First-principles data

[DFT-r2SCAN] hexagonal SiC (P6_3mc), interstitial helium at the basal 90° Shockley partial with an silicon core, 4H polytype, Burgers vector 1/3⟨1-100⟩, line along ⟨11-20⟩, glide plane (0001), core structure: glide set, with the double-period reconstruction, one defect per 12.3 Å of line: distance between helium and its closest atom in the bulk, charge 0 = 2.01 Å, Löwdin partial charge of He in the bulk for the 0 charge state = 0.11 e, relaxation volume in the bulk, charge state 0 = 3.5 Å³